Calculations on an O atom (neighbours Ga at 1.85 Å (which has 4 O), Zn at 2.01 Å (4 O), Zn at 2.07 Å (5 O); 3.06 Å from the defect) at an O vacancy holding one H (charge 0; as H on metal; the missing O was bonded to 1 In, 1 Ga and 1 Zn; nearest metals Zn at 2.3 Å, Ga at 2.4 Å, In at 2.6 Å, Ga at 2.9 Å and Zn at 3.1 Å) in amorphous In-Ga-Zn-O (In:Ga:Zn = 1:4:1) with LAK on r²SCAN geometries (remark: a learned potential made the glass; this form is never the stable one in HSE06) yield a net s spin on the atom (in its PAW sphere) of 0.011 electrons and a net p spin on the atom (in its PAW sphere) of 0.102 electrons.
Calculations on an O atom (neighbours Ga at 1.89 Å (which has 4 O), Ga at 2.03 Å (5 O), Zn at 2.10 Å (4 O), In at 2.41 Å (4 O); 2.1 Å from the defect) at an O vacancy (charge +1; the missing O was bonded to 1 In and 2 Ga; nearest metals In at 1.4 Å, Ga at 2.0 Å, Ga at 2.4 Å, In at 3.3 Å and Zn at 3.5 Å) in amorphous In-Ga-Zn-O (In:Ga:Zn = 2:3:1) with HSE06 on r²SCAN geometries (remark: a learned potential made the glass; this form is never the stable one in HSE06) yield a net s spin on the atom (in its PAW sphere) of 0.007 electrons and a net p spin on the atom (in its PAW sphere) of 0.087 electrons.
With LAK on r²SCAN geometries, we obtain for a Ga atom (neighbours O at 1.82, 1.84, 1.84 and 1.87 Å; nearest metal Ga at 3.08 Å; 4.58 Å from the defect) at an O vacancy holding one H (charge 0; as H on metal; the missing O was bonded to 1 In, 1 Ga and 1 Zn; nearest metals In at 1.5 Å, Ga at 1.8 Å, Zn at 2.2 Å, Zn at 3.4 Å and Zn at 3.5 Å) in a-InGaZnO₄ (low density, 5.24 g/cc) (remark: a learned potential made the glass; this form is never the stable one in HSE06) a net s spin on the atom (in its PAW sphere) of 0.004 electrons, a net p spin on the atom (in its PAW sphere) of 0.005 electrons and a net d spin on the atom (in its PAW sphere) of 0.001 electrons.
Calculations on an In atom (neighbours O at 2.07, 2.13, 2.15, 2.16 and 2.36 Å; nearest metal Zn at 3.03 Å; 4.94 Å from the defect) at an O vacancy (charge +1; the missing O was bonded to 4 Zn; nearest metals Zn at 1.8 Å, Zn at 2.1 Å, Zn at 3.1 Å, Zn at 3.2 Å and In at 3.4 Å) in amorphous In-Ga-Zn-O (In:Ga:Zn = 1:1:4) with HSE06 on r²SCAN geometries (remark: a learned potential made the glass; it may ionize in a larger cell; this form is never the stable one in HSE06) yield a net s spin on the atom (in its PAW sphere) of 0.004 electrons, a net p spin on the atom (in its PAW sphere) of 0.001 electrons and a net d spin on the atom (in its PAW sphere) of 0.000 electrons.
With HSE06 on r²SCAN geometries, we obtain for an O atom (neighbours Ga at 1.90 Å (which has 4 O), Ga at 1.96 Å (4 O), Zn at 1.99 Å (3 O), Zn at 2.19 Å (4 O); 2.9 Å from the defect) at an O vacancy with one H 2.5 Å away (charge 0; as H on metal; the missing O was bonded to 1 Ga and 2 Zn; the metals nearest to the vacant site are Ga at 1.6 Å, Zn at 1.7 Å, Zn at 2.3 Å, Ga at 3.2 Å and Ga at 3.4 Å) in amorphous Ga-Zn oxide (Ga:Zn = 1:1) (remark: a learned potential made the glass; this form is never the stable one in HSE06) a net s spin on the atom (in its PAW sphere) of 0.004 electrons and a net p spin on the atom (in its PAW sphere) of 0.040 electrons.
Calculations on an H atom (neighbours In at 1.89 Å (which has 4 O), In at 1.91 Å (4 O); nearest O at 2.78 and 2.85 Å) at an O vacancy holding one H (charge 0; as H on metal; the missing O was bonded to 3 In; nearest metals In at 2.1 Å, In at 2.2 Å, In at 2.3 Å, Ga at 3.0 Å and Zn at 3.4 Å) in amorphous In-Ga-Zn oxide (In:Ga:Zn = 4:2:3) with r2SCAN meta-GGA (remark: a learned potential made the glass; it may ionize in a larger cell; this form is never the stable one in HSE06) yield a net s spin on the atom (in its PAW sphere) of 0.007 electrons.
Calculations on an O atom (neighbours Ga at 1.91 Å (which has 3 O), Ga at 1.92 Å (4 O), Zn at 2.03 Å (5 O), Zn at 2.07 Å (4 O); 3.08 Å from the defect) at an O vacancy holding one H (charge 0; as H on metal; the missing O was bonded to 3 Ga; nearest metals Ga at 1.7 Å, Ga at 1.9 Å, Ga at 2.3 Å, Zn at 3.4 Å and Zn at 3.7 Å) in a-GaZnO (Ga:Zn = 1:2) with HSE06 on r²SCAN geometries (remark: a learned potential made the glass; it may ionize in a larger cell; this form is never the stable one in HSE06) yield a net s spin on the atom (in its PAW sphere) of 0.011 electrons and a net p spin on the atom (in its PAW sphere) of 0.025 electrons.
Calculations on an O atom (neighbours Ga at 1.98 Å (which has 4 O), Zn at 2.03 Å (4 O), Zn at 2.09 Å (4 O), Zn at 2.09 Å (4 O); 2.44 Å from the defect) at an O vacancy holding two H (charge +1; as H2; the missing O was bonded to 2 Ga and 2 Zn; nearest metals Ga at 2.2 Å, Ga at 2.3 Å, Zn at 2.3 Å, Zn at 2.4 Å and Zn at 3.4 Å) in a-GaZnO (Ga:Zn = 2:1) with HSE06 on r²SCAN geometries (remark: a learned potential made the glass; this form is never the stable one in HSE06) yield a net s spin on the atom (in its PAW sphere) of 0.007 electrons and a net p spin on the atom (in its PAW sphere) of 0.043 electrons.
Calculations on a Zn atom (neighbours O at 1.87, 1.94 and 2.00 Å; nearest metal In at 2.96 Å; 2.36 Å from the defect) at an O vacancy with one H 2.7 Å away (charge 0; as H on metal; the missing O was bonded to 3 In; the metals nearest to the vacant site are In at 1.7 Å, Zn at 2.4 Å, In at 2.5 Å, Zn at 2.5 Å and Zn at 3.2 Å) in a-InZnO (In:Zn = 2:1) with HSE06 on r²SCAN geometries (remark: a learned potential made the glass; the structure isn't a minimum in HSE06; it may ionize in a larger cell; this form is never the stable one in HSE06) yield a net s spin on the atom (in its PAW sphere) of -0.002 electrons, a net p spin on the atom (in its PAW sphere) of 0.010 electrons and a net d spin on the atom (in its PAW sphere) of 0.016 electrons.
With LAK on r²SCAN geometries, we obtain for an O atom (neighbours Ga at 1.86 Å (which has 4 O), Ga at 1.88 Å (3 O), Ga at 2.00 Å (5 O); 3.51 Å from the defect) at an O vacancy holding one H (charge 0; as H on metal; the missing O was bonded to 2 In and 2 Ga; nearest metals Ga at 1.8 Å, In at 2.0 Å, In at 2.3 Å, Ga at 2.5 Å and Ga at 3.7 Å) in a-InGaO (In:Ga = 1:2) (remark: a learned potential made the glass; it may ionize in a larger cell; this form is never the stable one in HSE06) a net s spin on the atom (in its PAW sphere) of 0.005 electrons and a net p spin on the atom (in its PAW sphere) of 0.053 electrons.
Calculations on an H atom (neighbours Ga at 1.59 Å (which has 3 O), Zn at 1.76 Å (3 O); nearest O at 2.61 and 2.67 Å) at an O vacancy with one H 3.3 Å away (charge 0; as H on metal; the missing O was bonded to 1 In, 1 Ga and 1 Zn; the metals nearest to the vacant site are In at 1.7 Å, Zn at 2.1 Å, In at 2.2 Å, Ga at 3.4 Å and In at 3.5 Å) in amorphous In-Ga-Zn-O (In:Ga:Zn = 2:1:2) with r2SCAN meta-GGA (remark: a learned potential made the glass; this form is never the stable one in HSE06) yield a net s spin on the atom (in its PAW sphere) of 0.001 electrons.